| Formula | Symmetry | Method | Bulk modulus [GPa] |
|---|---|---|---|
| Hg3ZnSe3Te | R3m | PET-OMAD-S (machine-learned potential) | 49 |
| CaZnAsI | R-3m | rVV10 | 30 |
| AlGa3CO4 | Cc | PBEsol | 118 |
| calcium magnesium aluminum carbide CaMg2Al6C6 | P-31m | PBEsol | 134 |
| In2BC2 | I4/mmm | HSE06 | 120 |
| titanium tungsten ruthenium carbide TiWRuC | P-6m2 | PBEsol | 277 |
| silver copper titanium sulfide Ag2Cu2TiS4 | I-42m | PET-MAD-S 1.6 (machine-learned potential) | 62 |
| Nb-V-Mo compound Nb2VMo | F-43m | r2SCAN | 201 |